DFT results

| compound | space group | case | theory | remark | result |
|---|---|---|---|---|---|
| CaS2O6 | R3 | sheet, 2 layers | HSE06+D3 | - | average nearest-neighbor distance ⟨d_NN⟩ 1.545 Å; out-of-plane distance between the outermost atoms 8.645 Å; avg. interlayer spacing 5.826 Å |
| (11-20) ZrHf2N2 surface | No. 160 | film 6.4 angstroms in thickness | r2SCAN | - | average nearest-neighbor distance ⟨d_NN⟩ 2.095 Å; geometric slab thickness excluding atomic radii 4.792 Å; shortest interatomic distance 2.013 Å |
| (100) NbZrHf2N4 surface | No. 119 | film 9.0 angstroms in thickness | r2SCAN | - | average nearest-neighbor distance ⟨d_NN⟩ 2.207 Å; geometric slab thickness excluding atomic radii 7.218 Å; shortest interatomic distance 2.164 Å |
| AuAgCa2As2 | - | (11-20)-oriented slab, around 9 angstroms thick, outermost silver swapped out for mercury | PBEsol | - | average nearest-neighbor distance ⟨d_NN⟩ 2.679 Å; out-of-plane distance between the outermost atoms 7.686 Å; first-neighbor distance from a substitutional site to the film's host atoms 2.754 Å |
| Na4GaI5 | C2/m | (100) surface, 13.1 Å film | HSE06 | - | average nearest-neighbor distance ⟨d_NN⟩ 3.058 Å; geometric slab thickness excluding atomic radii 11.98 Å; shortest interatomic distance 2.926 Å |
| Ta4Ir | I4/m | (101) surface, 9.0 Å film | r2SCAN | - | average nearest-neighbor distance ⟨d_NN⟩ 2.661 Å; geometric slab thickness excluding atomic radii 8.016 Å; shortest interatomic distance 2.569 Å |
| (010) diindium trisulfide surface | No. 70 | film 10.7 angstroms in thickness | r2SCAN | - | average nearest-neighbor distance ⟨d_NN⟩ 2.537 Å; geometric slab thickness excluding atomic radii 9.204 Å; shortest interatomic distance 2.473 Å |
| (110) Ni2Co5Mn3 surface | No. 123 | film 6.9 angstroms in thickness | PBEsol | not the ground state | average nearest-neighbor distance ⟨d_NN⟩ 2.424 Å; geometric slab thickness excluding atomic radii 6.142 Å; shortest interatomic distance 2.383 Å |
| KCs2I3 | - | (11-20)-oriented slab, ~10 Å slab cut parallel to {110} of the cubic parent structure, with Tl occupying the outermost Cs sites | PBEsol | - | average nearest-neighbor distance ⟨d_NN⟩ 3.424 Å; out-of-plane distance between the outermost atoms 7.679 Å; first-neighbor distance from a substitutional site to the film's host atoms 3.335 Å |
| GaFe3 | - | (10-10)-oriented slab, around 13 angstroms thick, outermost iron swapped out for nickel | PBEsol | - | average nearest-neighbor distance ⟨d_NN⟩ 2.456 Å; out-of-plane distance between the outermost atoms 11.82 Å; first-neighbor distance from a substitutional site to the film's host atoms 2.392 Å |
| ScCr2Te4 | C2/m | (001) surface, 12.2 Å film | PBEsol | - | average nearest-neighbor distance ⟨d_NN⟩ 2.660 Å; geometric slab thickness excluding atomic radii 11.74 Å; shortest interatomic distance 2.561 Å |
| Ti2TeSe6 | No. 12 | nanosheet, 2 monolayers | r2SCAN+D3(BJ) | - | average nearest-neighbor distance ⟨d_NN⟩ 2.571 Å; out-of-plane distance between the outermost atoms 9.349 Å; avg. interlayer spacing 6.195 Å |
| Cd2Hg2ZnTe5 | I-4m2 | (100) surface, 6.8 Å film | HSE06 | - | average nearest-neighbor distance ⟨d_NN⟩ 2.746 Å; geometric slab thickness excluding atomic radii 5.026 Å; shortest interatomic distance 2.622 Å |
| (110) Pd2Mo surface | No. 63 | film 8.3 angstroms in thickness | r2SCAN | - | average nearest-neighbor distance ⟨d_NN⟩ 2.592 Å; geometric slab thickness excluding atomic radii 6.989 Å; shortest interatomic distance 2.513 Å |
| Ag7Cu2 | P-1 | (100) surface, 4.8 Å film | PBEsol | - | average nearest-neighbor distance ⟨d_NN⟩ 2.626 Å; geometric slab thickness excluding atomic radii 4.004 Å; shortest interatomic distance 2.497 Å |
| CsVO3 | Pbcm | (010) surface, 12.1 Å film | r2SCAN | - | average nearest-neighbor distance ⟨d_NN⟩ 1.974 Å; geometric slab thickness excluding atomic radii 11.01 Å; shortest interatomic distance 1.635 Å |
| La4AsTe3 | R-3m | (10-10) surface, 5.1 Å film | r2SCAN | - | average nearest-neighbor distance ⟨d_NN⟩ 3.124 Å; geometric slab thickness excluding atomic radii 4.085 Å; shortest interatomic distance 2.940 Å |
| (100) SnY5S4 surface | No. 87 | film 13.3 angstroms in thickness | r2SCAN | - | average nearest-neighbor distance ⟨d_NN⟩ 2.733 Å; geometric slab thickness excluding atomic radii 12.47 Å; shortest interatomic distance 2.617 Å |
| (100) Ni4La2P3 surface | No. 119 | film 5.9 angstroms in thickness | r2SCAN | - | average nearest-neighbor distance ⟨d_NN⟩ 2.397 Å; geometric slab thickness excluding atomic radii 4.197 Å; shortest interatomic distance 2.173 Å |
| (100) NiRhLaP2 surface | No. 129 | film 6.1 angstroms in thickness | r2SCAN | - | average nearest-neighbor distance ⟨d_NN⟩ 2.418 Å; geometric slab thickness excluding atomic radii 4.484 Å; shortest interatomic distance 2.158 Å |
| (11-20) InNb4C2P surface | No. 187 | film 4.8 angstroms in thickness | r2SCAN | - | average nearest-neighbor distance ⟨d_NN⟩ 2.266 Å; geometric slab thickness excluding atomic radii 3.877 Å; shortest interatomic distance 2.072 Å |
| (0001) Ni3Mn surface | No. 194 | film 4.0 angstroms in thickness | r2SCAN | - | average nearest-neighbor distance ⟨d_NN⟩ 2.423 Å; geometric slab thickness excluding atomic radii 2.321 Å; shortest interatomic distance 2.386 Å |
| (110) Ag5ZrSc4 surface | No. 123 | film 9.5 angstroms in thickness | r2SCAN | - | average nearest-neighbor distance ⟨d_NN⟩ 2.845 Å; geometric slab thickness excluding atomic radii 7.385 Å; shortest interatomic distance 2.798 Å |
| (11-20) GaTi2N surface | No. 160 | film 4.4 angstroms in thickness | r2SCAN | - | average nearest-neighbor distance ⟨d_NN⟩ 2.139 Å; geometric slab thickness excluding atomic radii 2.890 Å; shortest interatomic distance 1.912 Å |
| (110) AlZnPtRu surface | No. 216 | film 8.5 angstroms in thickness | r2SCAN | - | average nearest-neighbor distance ⟨d_NN⟩ 2.565 Å; geometric slab thickness excluding atomic radii 6.708 Å; shortest interatomic distance 2.531 Å |
| Rh5Cr2 | - | (001)-oriented slab, t_film ≈ 10 Å, surface ∥ parent {11-23}_hex, Ir replacing the outermost Rh | PBEsol | - | average nearest-neighbor distance ⟨d_NN⟩ 2.475 Å; out-of-plane distance between the outermost atoms 9.195 Å; first-neighbor distance from a substitutional site to the film's host atoms 2.373 Å |
| (100) CaBe2Ge2-type Ir2TbSi2 surface | - | film 6.1 angstroms in thickness | PBEsol | - | average nearest-neighbor distance ⟨d_NN⟩ 2.485 Å; geometric slab thickness excluding atomic radii 4.290 Å; shortest interatomic distance 2.337 Å |
| (110) MoW5 surface | No. 123 | film 6.7 angstroms in thickness | r2SCAN | - | average nearest-neighbor distance ⟨d_NN⟩ 2.678 Å; geometric slab thickness excluding atomic radii 4.393 Å; shortest interatomic distance 2.657 Å |
| WV2O6 | P42/mnm | (100) surface, 4.6 Å film | r2SCAN | - | average nearest-neighbor distance ⟨d_NN⟩ 1.824 Å; geometric slab thickness excluding atomic radii 4.447 Å; shortest interatomic distance 1.780 Å |
| (001) WLa2N4 surface | No. 70 | film 9.8 angstroms in thickness | HSE06 | - | average nearest-neighbor distance ⟨d_NN⟩ 2.022 Å; geometric slab thickness excluding atomic radii 8.185 Å; shortest interatomic distance 1.855 Å |
| (110) AgAuZrHf surface | No. 99 | film 7.3 angstroms in thickness | r2SCAN | - | average nearest-neighbor distance ⟨d_NN⟩ 2.811 Å; geometric slab thickness excluding atomic radii 5.102 Å; shortest interatomic distance 2.701 Å |
| (11-20) Sc2MgSe surface | No. 166 | film 9.0 angstroms in thickness | r2SCAN | - | average nearest-neighbor distance ⟨d_NN⟩ 2.731 Å; geometric slab thickness excluding atomic radii 7.857 Å; shortest interatomic distance 2.593 Å |